crystal & case & theory & remark & result \\
\hline
H interstitial near the amorphous HfO2/amorphous In3GaZn2O8 interface & 0.6 Å into the amorphous HfO2 from interface 1, bonded to 1 O at charge +1, bonded to 2 Hf + 1 Zn at charge -1 & HISS & one site in one model; a metastable level in HSE06; the same calculation in HSE06 missed its lab check & thermodynamic transition level ε(0/-1) relative to the valence band maximum of amorphous In3GaZn2O8 1.90 eV \\
V_O–N complex near the a-Al2O3/a-In3GaZn2O8 interface & 0.4 Å into the amorphous Al2O3 from interface 2 & HISS & one site in one model; a metastable level in HSE06; includes a wider rearrangement of the stack; the same calculation in HSE06 missed its lab check & thermodynamic transition level ε(+4/+3) relative to the valence band maximum of amorphous In3GaZn2O8 2.22 eV; thermodynamic transition level ε(+3/+2) relative to the valence band maximum of amorphous In3GaZn2O8 1.39 eV; thermodynamic transition level ε(+2/+1) relative to the valence band maximum of amorphous In3GaZn2O8 2.88 eV; thermodynamic transition level ε(+1/0) relative to the valence band maximum of amorphous In3GaZn2O8 2.41 eV \\